Calculated properties

According to DFT (PBEsol), the (001) surface of α-cristobalite O$_2$Si [P4$_1$2$_1$2, No. 92] (thickness t = 5.3 Å) has a mean distance to the nearest neighbour of 1.572 Å, a distance between the film's outermost nuclei of 3.543 Å and a shortest distance between two atoms of 1.528 Å.